Task: estimate the PBEsol result for Ruddlesden-Popper-type Sr3Zr2O7 (no external stress) (remark: not checked against measurements).
Answer: energy relative to 2 perovskite SrZrO3 + 1 rock-salt SrO 70.6 meV per formula unit